DFT results

Task: estimate the transition-state theory on optB88-vdW//r²SCAN+rVV10 result for the reaction O-H* + HfCp(NMe2)3 → O-Hf(C5H5)(NMe2)2* + HNMe2 (HfCp(NMe2)3 = (cyclopentadienyl)tris(dimethylamido)hafnium) at a full inhibitor layer of benzotriazole (bound by benzotriazole + OH* → C6H4N3* + H2O; 2.1 per nm²) on amorphous SiO2 with 4.1 OH per nm² (1.45 nm² cell, gas at 10 Pa) (remark: not checked against measurements; from a constrained structure, not a true saddle; one patch of a glass that a learned potential made; the slab has a lower form; the top may be a constrained point on the way into the layer; with estimated vibrations).
Answer: Arrhenius activation energy of the reaction from the adsorbed state at 250 °C 0.48 eV, base-10 logarithm of the unimolecular rate constant from the adsorbed state in s⁻¹ at 250 °C 7.5, base-10 logarithm of the reverse rate coefficient in s⁻¹ at 250 °C 4.3 and log10 γ (γ = reaction probability per collision) at 250 °C -0.2

Q: What does transition-state theory on r²SCAN+rVV10 give for the reaction O-H* + SiMe3(NEt2) → O-SiMe3* + HNEt2 (SiMe3(NEt2) = (diethylamino)trimethylsilane) on amorphous HfO2 with 6.7 OH per nm² (1.19 nm² cell, gas at 10 Pa) (remark: this method missed its lab check on sticking probabilities; one patch of a glass that a learned potential made; the saddle covers only part of the step)?
A: The Arrhenius activation energy of the reaction from the adsorbed state at 250 °C is 0.87 eV, the lg(A/s⁻¹) for the forward reaction of the adsorbed reactant, T = 250 °C is 11.0, the base-10 logarithm of the unimolecular rate constant from the adsorbed state in s⁻¹ at 250 °C is 2.6, the base-10 logarithm of the reverse rate coefficient in s⁻¹ at 250 °C is -0.9 and the log10 γ (γ = reaction probability per collision) at 250 °C is -6.9.

Task: estimate the transition-state theory on r²SCAN+rVV10 result for the reaction Hf(NEtMe)4 → C12H31HfN4* + H* (by C-H scission; Hf(NEtMe)4 = tetrakis(ethylmethylamido)hafnium) at a full inhibitor layer of butanethiol (bound by BuSH → C4H9S* + ½ H2; 6.1 per nm²), less one molecule per cell, on bare Cu(111) (1.48 nm² cell, gas at 10 Pa) (remark: not checked against measurements; an unconfirmed saddle; with estimated vibrations).
Answer: Arrhenius activation energy of the reaction from the adsorbed state at 250 °C 2.27 eV, lg(A/s⁻¹) for the forward reaction of the adsorbed reactant, T = 250 °C 12.4, base-10 logarithm of the unimolecular rate constant from the adsorbed state in s⁻¹ at 250 °C -9.4 and log10 γ (γ = reaction probability per collision) at 250 °C -24.4

Task: estimate the transition-state theory on ωB97M-V//r²SCAN+rVV10 result for the reaction O-H* + HfCl4 → O-HfCl3* + HCl at a full inhibitor layer of (dimethylamino)trimethylsilane (bound by SiMe3(NMe2) + H* → SiC3H9* + C2H7N; 2.0 per nm²) on β-Si3N4(0001) with mixed OH/NH termination (6.0 and 6.0 groups per nm², respectively) (1.50 nm² cell, gas at 10 Pa) (remark: not checked against measurements; from a constrained structure, not a true saddle; the slab has a lower form; with estimated vibrations).
Answer: Arrhenius activation energy of the reaction from the adsorbed state at 250 °C 1.09 eV, base-10 logarithm of the unimolecular rate constant from the adsorbed state in s⁻¹ at 250 °C 1.1 and log10 γ (γ = reaction probability per collision) at 250 °C -12.6

Q: What does transition-state theory on r²SCAN+rVV10 give for the reaction Si-H* + MoCp2H2 → Si-MoH2(C5H5)* + CpH (MoCp2H2 = bis(cyclopentadienyl)dihydridomolybdenum) on H-terminated Si(100)-(2×1), one H per surface dimer atom (1.18 nm² cell, gas at 10 Pa) (remark: this method missed its lab check on sticking probabilities; a higher saddle may lie on the way; a lower path may exist; with estimated vibrations)?
A: The Arrhenius activation energy of the reaction from the adsorbed state at 250 °C is 1.47 eV, the lg(A/s⁻¹) for the forward reaction of the adsorbed reactant, T = 250 °C is 12.8, the base-10 logarithm of the unimolecular rate constant from the adsorbed state in s⁻¹ at 250 °C is -1.4, the base-10 logarithm of the reverse rate coefficient in s⁻¹ at 250 °C is 9.5 and the log10 γ (γ = reaction probability per collision) at 250 °C is -14.7.

Q: What does transition-state theory on ωB97M-V//r²SCAN+rVV10 give for the reaction O-H* + Ru(PhEt)(Et-chd) → O-Ru(PhEt)(Et-chd·H)* (Ru(PhEt)(Et-chd) = (1-ethyl-1,4-cyclohexadiene)(ethylbenzene)ruthenium) on a-Al2O3 with an OH site density of 7.2 sites/nm² (1.11 nm² cell, gas at 10 Pa) (remark: r2SCAN+rVV10 missed its lab check on sticking probabilities; a lower path may exist; crowded by its periodic images; one patch of a glass that a learned potential made; the slab has a lower form)?
A: The Arrhenius activation energy of the reaction from the adsorbed state at 250 °C is 1.53 eV, the base-10 logarithm of the unimolecular rate constant from the adsorbed state in s⁻¹ at 250 °C is -2.5, the base-10 logarithm of the reverse rate coefficient in s⁻¹ at 250 °C is 8.2 and the log10(forward TOF / s⁻¹) at 250 °C, without the back reaction is -5.2.

Q: What does transition-state theory on HSE06-D3(BJ)//r²SCAN+rVV10 give for the reaction O-H* + Ru(EtCp)2 → O-Ru(EtCp)* + EtCpH (Ru(EtCp)2 = bis(ethylcyclopentadienyl)ruthenium) on 4H-SiC(0001) with each outermost Si atom capped by a single OH (0.98 nm² cell, gas at 10 Pa) (remark: r2SCAN+rVV10 missed its lab check on sticking probabilities; a higher saddle may lie on the way; crowded by its periodic images; on the hexagonally stacked one of this polytype's two terraces; the saddle covers only part of the step)?
A: The Arrhenius activation energy of the reaction from the adsorbed state at 250 °C is 3.02 eV, the base-10 logarithm of the unimolecular rate constant from the adsorbed state in s⁻¹ at 250 °C is -17.6, the base-10 logarithm of the reverse rate coefficient in s⁻¹ at 250 °C is 10.2 and the log10 γ (γ = reaction probability per collision) at 250 °C is -28.1.

Q: What does transition-state theory on rev-vdW-DF2//r²SCAN+rVV10 give for the reaction Ru(C5H5)(C5H4)* + H2 → RuH(C5H4)* + CpH on Cu2O(100) with 5.6 bridging OH per nm² (a model of copper's native oxide), carrying the product of RuCp2 → C10H9Ru* + H* (by C-H scission, and then H2O leaves to the gas, taking the surface's OH with it) (1.43 nm² cell, gas at 10 Pa) (remark: not checked against measurements; the precursor's own reaction is doubtful)?
A: The Arrhenius activation energy of the reaction from the adsorbed state at 250 °C is 1.56 eV, the base-10 logarithm of the unimolecular rate constant from the adsorbed state in s⁻¹ at 250 °C is -4.1, the base-10 logarithm of the reverse rate coefficient in s⁻¹ at 250 °C is 11.7, the Arrhenius activation energy for desorption of the gaseous product at 250 °C is 1.04 eV, the log10 k_des (k_des in s⁻¹) for the gaseous product at 250 °C is 7.9 and the log10 γ (γ = reaction probability per collision) at 250 °C is -20.5.

Q: What does transition-state theory on optB88-vdW//r²SCAN+rVV10 give for the reaction MoF6 → MoF5* + F* on pristine Ru(0001) (1.01 nm² cell, gas at 10 Pa) (remark: r2SCAN+rVV10 missed its lab check on sticking probabilities)?
A: The Arrhenius activation energy of the reaction from the adsorbed state at 250 °C is 0.03 eV, the base-10 logarithm of the unimolecular rate constant from the adsorbed state in s⁻¹ at 250 °C is 12.4, the base-10 logarithm of the reverse rate coefficient in s⁻¹ at 250 °C is 6.4 and the log10 γ (γ = reaction probability per collision) at 250 °C is 0.0.

Q: What does transition-state theory on r²SCAN+rVV10 give for the reaction HfCl4 → HfCl3* + Cl* on pristine Pt(111) (1.07 nm² cell, gas at 10 Pa) (remark: this method missed its lab check on sticking probabilities; its electronic state is in doubt)?
A: The Arrhenius activation energy of the reaction from the adsorbed state at 250 °C is 0.32 eV, the lg(A/s⁻¹) for the forward reaction of the adsorbed reactant, T = 250 °C is 13.0, the base-10 logarithm of the unimolecular rate constant from the adsorbed state in s⁻¹ at 250 °C is 9.9, the base-10 logarithm of the reverse rate coefficient in s⁻¹ at 250 °C is 9.1 and the log10(forward TOF / s⁻¹) at 250 °C, without the back reaction is 4.1.

Task: estimate the transition-state theory on optB88-vdW//r²SCAN+rVV10 result for the reaction Ru(EtCp)(dmpd) → Ru(dmpd)* + EtCp* (Ru(EtCp)(dmpd) = (2,4-dimethylpentadienyl)(ethylcyclopentadienyl)ruthenium) at a full inhibitor layer of 3-hexyne (bound by hexyne → C6H9* + ½ H2; 2.8 per nm²) on clean TiN (100) facet (1.78 nm² cell, gas at 10 Pa) (remark: not checked against measurements; a surface atom is drawn up, over an unknown barrier; from a constrained structure, not a true saddle; with estimated vibrations).
Answer: Arrhenius activation energy of the reaction from the adsorbed state at 250 °C 5.10 eV, base-10 logarithm of the unimolecular rate constant from the adsorbed state in s⁻¹ at 250 °C -35.3 and log10 γ (γ = reaction probability per collision) at 250 °C -45.2

Task: estimate the transition-state theory on r²SCAN+rVV10 result for the reaction O-H* + MoF6 → O-MoF5* + HF on a-Ta2O5 with an OH site density of 4.7 sites/nm² (1.27 nm² cell, gas at 10 Pa) (remark: this method missed its lab check on sticking probabilities; a lower path may exist; a proton moves first, over the path's highest saddle; includes a surface proton's move; one patch of a glass that a learned potential made; other bonds change too; the slab has a lower form).
Answer: Arrhenius activation energy of the reaction from the adsorbed state at 250 °C 0.09 eV, lg(A/s⁻¹) for the forward reaction of the adsorbed reactant, T = 250 °C 13.1 and base-10 logarithm of the unimolecular rate constant from the adsorbed state in s⁻¹ at 250 °C 12.2

Task: estimate the transition-state theory on r²SCAN+rVV10 result for the reaction MoCl5 → MoCl4* + Cl* at a full inhibitor layer of trimethylamine (bound by NMe3 → C3H8N* + ½ H2; 3.4 per nm²) on pristine W(110) (1.48 nm² cell, gas at 10 Pa) (remark: not checked against measurements; with estimated vibrations).
Answer: Arrhenius activation energy of the reaction from the adsorbed state at 400 °C 0.33 eV, lg(A/s⁻¹) for the forward reaction of the adsorbed reactant, T = 400 °C 13.2, base-10 logarithm of the unimolecular rate constant from the adsorbed state in s⁻¹ at 400 °C 10.7, base-10 logarithm of the reverse rate coefficient in s⁻¹ at 400 °C 11.7 and log10(forward TOF / s⁻¹) at 400 °C, without the back reaction 4.1

Q: What does transition-state theory on optB88-vdW//r²SCAN+rVV10 give for the reaction [C5H14NSi]* + Mo(NtBu)2(NMe2)2 → NMe2* + [C5H14NSi]Mo(NtBu)2(NMe2)* (Mo(NtBu)2(NMe2)2 = bis(tert-butylimido)bis(dimethylamido)molybdenum) at a full inhibitor layer of (dimethylamino)trimethylsilane (bound by SiMe3(NMe2) → SiC5H14N* + ½ H2; 2.0 per nm²) on pristine Mo(110) (1.54 nm² cell, gas at 10 Pa) (remark: not checked against measurements; with estimated vibrations)?
A: The Arrhenius activation energy of the reaction from the adsorbed state at 250 °C is 1.47 eV, the base-10 logarithm of the unimolecular rate constant from the adsorbed state in s⁻¹ at 250 °C is -4.7, the base-10 logarithm of the reverse rate coefficient in s⁻¹ at 250 °C is 0.4 and the log10(forward TOF / s⁻¹) at 250 °C, without the back reaction is -9.5.

Task: estimate the transition-state theory on rev-vdW-DF2//r²SCAN+rVV10 result for the reaction Ru(EtCp)2 → C14H17Ru* + H* (by C-H scission, and then H2O leaves to the gas, taking the surface's OH with it; Ru(EtCp)2 = bis(ethylcyclopentadienyl)ruthenium) on wz-CoO(0001) with 5.7 bridging OH nm⁻², as a model of the native oxide on cobalt (1.40 nm² cell, gas at 10 Pa) (remark: this method missed its lab check on sticking probabilities; an approximate top, which may be no true saddle; other bonds change too; this method nearly closes the oxide's gap).
Answer: Arrhenius activation energy of the reaction from the adsorbed state at 250 °C 0.67 eV, base-10 logarithm of the unimolecular rate constant from the adsorbed state in s⁻¹ at 250 °C 6.4, base-10 logarithm of the reverse rate coefficient in s⁻¹ at 250 °C 8.2 and log10 γ (γ = reaction probability per collision) at 250 °C -5.1

Task: estimate the transition-state theory on r²SCAN+rVV10 result for the reaction Mo(C6H6)2 → C12H11Mo* + H* (by C-H scission) on pristine Co(0001) (0.84 nm² cell, gas at 10 Pa) (remark: this method missed its lab check on sticking probabilities; a higher saddle may lie on the way; crowded by its periodic images; the adsorbed molecule has a nearly broken bond).
Answer: Arrhenius activation energy of the reaction from the adsorbed state at 250 °C 0.52 eV, lg(A/s⁻¹) for the forward reaction of the adsorbed reactant, T = 250 °C 12.4 and base-10 logarithm of the unimolecular rate constant from the adsorbed state in s⁻¹ at 250 °C 7.4